Calculated properties

CoNi2Ge (cobalt nickel germanide) [P4/mmm] by PET-OMat-S (machine-learned potential) → second-order elastic constant C44 112.8 GPa, Poisson's ratio from the Hill-averaged bulk and shear moduli 0.299, isotropic aggregate V_P 5.876 km/s, transverse elastic wave velocity in the polycrystal 3.144 km/s, Debye temperature from elastic constants 465.8 K